DFT results

When tetragonal HfAuIn(110) [I4/mmm, No. 139] (9.5 Å film) is calculated with GGA-PBEsol, the work function is 4.39 eV. We ran GGA-PBEsol on an Al-for-As substitution (Al_As) in a sheet of Co2AsTe2 (1 in 7) (remark: doubtful) and found that its work function is 4.69 eV. We ran r²SCAN on a (311)-oriented surface of atokite (Pd3Sn) (7.2 Å film) and found that its work function is 4.55 eV. When a film, in (101) orientation, of FePt4Pd (about 11 Å thick) is calculated with r²SCAN, the work function is 5.08 eV. We ran vdW-DF-cx on tetragonal Sc2TiZn3(110) [P4/mmm, No. 123] (9.1 Å film) and found that its work function is 3.95 eV. We ran HSE on monoclinic Sc6ZnSe5(010) [C2/m, No. 12] (5.7 Å film) and found that its work function is 3.00 eV. We ran HSE on a (001) film of Hf2IrPd (about 9 Å thick (on the ordered crystal's own axes), with Rh for the outermost Ir) and found that its work function is 4.07 eV. We ran rev-vdW-DF2 on a film, in (10-10) orientation, of Cu7Zn2 (about 12 Å thick) and found that its work function is 4.97 eV. When S substituting for Cl in a sheet of SbSeCl (1 in 12) is calculated with r²SCAN (remark: doubtful), the work function is 5.86 eV. We ran HSE on the (010) surface of Hf6CoPd2 [Amm2] (20.6 Å film) and found that its work function is 4.26 eV. We ran HSE on a film, in (0001) orientation, of Co3Zn2Ge2 (about 13 Å thick (on the ordered crystal's own axes), with Hg for the outermost Zn) (remark: doubtful) and found that its work function is 4.15 eV. We ran HSE on the (11-20) surface of MgTi2C [P63/mmc] (7.7 Å film) and found that its work function is 3.52 eV. We ran rVV10 on a freestanding sheet of monoclinic Zr3S2Se3Te [Cm, No. 8] (2 layers) and found that its work function is 5.29 eV. When eta-AuSn4(001) [Ccce, No. 68] (13.0 Å film) is calculated with optB88-vdW, the work function is 4.30 eV. When tetragonal CaNi4Ge6(001) [I-42m, No. 121] (13.1 Å film) is calculated with r2SCAN+rVV10, the work function is 4.48 eV. We ran r2SCAN+D3(BJ)-ATM on monoclinic SrCu3Ge2(110) [C2/m, No. 12] (7.8 Å film) and found that its work function is 3.44 eV.